Simulation summary

Q: What does harmonic transition-state theory on optB88-vdW//rev-vdW-DF2 give for the reaction CH3CH(CH3)OH* → CH3CH(CH2)OH* + H* on Mo(110) precovered with 8.0 Cl per nm² (1.12 nm² cell) (remark: the same calculation in rev-vdW-DF2 missed its lab check on clean surfaces' barriers; the barrier may be too high, as the path starts above the reactants' lowest state; the layer rearranges into a higher form than its reference, and a lower one may exist; may be too fast, as any rise to the separated fragments isn't counted)?
A: The log10 of the probability of reaction per impinging gas molecule at 300 °C, provided the layer does not block it is -14.7.